Simulation summary

formula; symmetry; method; largest screened d-shell local moment in the paramagnetic phase [Bohr magnetons]; largest equal-time local magnetic moment of any d shell [Bohr magnetons]; m*/m_band
Co4NiAg; Amm2; PBEsol+DMFT; 1.421; 1.790; 3.384